First-principles data

Formula  Symmetry  System  expt.  Functional  Remark  Result
Hf-Ag compound HfAg  P4/nmm  (001) surface plane  -  r²SCAN  -  adsorption energy E_ads of H at the r2SCAN level -0.23 eV
Hf3Nb2Ge3  P63/mcm  -  -  r²SCAN  -  V/N 18 Å³/atom
Ti-Ni-Os compound TiNiOs  P6₃/mmc  -  -  r²SCAN  -  modulus of rigidity (G) 103 GPa; Young's modulus of elasticity 272 GPa
Ag₈Cu₈Hg₈MnGe₇S₃₂  I4̄  -  -  r²SCAN  -  density 5.53 g/cc; energy relative to competing phases 23 meV atom⁻¹; cohesive energy per atom 3.19 eV atom⁻¹; N(E_F) 0.14 per eV per atom
ordered NiGe₀.₂₅Si₀.₇₅  P2₁/m  -  -  revTPSS  -  V/N 12 Å³/atom
Fe-Ir compound Fe₈Ir  I4/mmm  -  -  r²SCAN  -  formation energy E_f of the most favorable swap defect between two different elements -0.05 eV
RuAsSe  P2₁/c  -  -  r²SCAN  -  heat of formation -0.5 eV atom⁻¹
Ta3B2  P4/mbm  dilute Cu solute  -  r²SCAN  -  solution enthalpy ΔH_sol of copper 1.03 eV; solution enthalpy ΔH_sol of Cu at the solid solubility limit 1.03 eV; change in crystal volume on incorporating a single copper impurity 7.6 Å³; heat of solution at saturation minus that from the element 0.00 eV
quartz-type BAsO₄  -  -  -  r²SCAN  -  static dielectric constant κ 7
scandium bismuth sulfide (Sc₄BiS₂)  Cmcm  (110) surface plane  -  r²SCAN  -  surface energy σ 0.9 J m-2
VCoB3  Cmcm  -  -  r2SCAN+rVV10  -  heat of formation -0.6 eV atom⁻¹
barium tin oxide (BaSn₃O₄)  R3̄m  -  -  r²SCAN  -  modulus of rigidity (G) 8 GPa; Young's modulus of elasticity 22 GPa
α-AlF₃  -  -  density 3.1 g/cm³ (trigonal), cohesive energy 2067.5 kJ/mol (298 K, standard enthalpy of atomisation)  r2SCAN+rVV10  -  density 3.35 g/cc; energy relative to competing phases -3838 meV atom⁻¹; cohesive energy per atom 5.51 eV atom⁻¹
mercury cadmium oxide (HgCd₅O₆)  C2/m  interstitial chlorine  -  r²SCAN  with the framework broken  binding energy of a single interstitial Cl atom -2.89 eV
Na2AlBO4  I-4  no spin  -  r²SCAN  -  V/N 10 Å³/atom
Ta-Mo compound TaMo  Cmmm  -  -  r2SCAN+rVV10  -  net magnetic moment μ 0.0 μB per atom